First-principles data

Q: What does r²SCAN give for CaCuBi [No. 194]?
A: The width of the central 80% of the occupied Cu d states is 1.49 eV.